DFT results

Co(Ti) in Ti2AlN [No. 194] was studied in PBEsol on r2SCAN geometries, where its magnetic moment on the Co atom equals 0.58 Bohr magnetons.
Vacancy-mediated Co diffusion in Nb2N [No. 162] (substituting for Nb, as a complex with a vacant Nb site) was studied in PBEsol on r2SCAN geometries, where its m_Co, lowest-energy state equals 0.57 Bohr magnetons.
Vacancy-mediated Co diffusion in V2AlC [No. 194] (substituting for Al, as a complex with a vacant Al site) was studied in r²SCAN, where its local magnetic moment on Co in the transition state equals 1.78 Bohr magnetons, its V_rel (saddle point) equals -1.8 Å3, its minimum Co-V distance at the transition state equals 2.38 Å and its minimum Co-Al distance at the transition state equals 2.42 Å.
Vacancy-mediated Co diffusion in Ru [No. 194] (substituting for Ru, as a complex with a vacant Ru site) was studied in RPBE on r2SCAN geometries, where its m_Co, lowest-energy state equals 0.96 Bohr magnetons.